Compound  System  Functional  Remark  Core-level In 3d binding-energy shift (relative to its element's mean in the defect-free film) [eV]
InGaZnO4 in the amorphous state  In atom (with a share of the trapped electrons; neighbours O at 2.12, 2.16, 2.29 and 2.34 Å; nearest metal In at 2.75 Å; 3.36 Å from the defect) at interstitial H (charge -1; as a hydroxyl; nearest metals Zn at 2.4 Å, Ga at 2.4 Å, Zn at 2.5 Å, In at 2.7 Å and In at 2.8 Å)  LAK ΔSCF on r2SCAN geometries  not checked against measurements; a learned potential made the glass; metals trap two of the electrons, and in HSE06 such forms are almost never as stable as charge +1; without the cell's charged background, about 0.2 eV higher per unit of positive charge  -0.44